r2SCAN+rVV10 predicts that an Y_Ge center in alpha-germanium(II) telluride in R3m has a nearest-neighbour Y–Te distance, charge state +1 of 3.04 angstrom and an Y off-site displacement, q = +1 of 0.37 angstrom.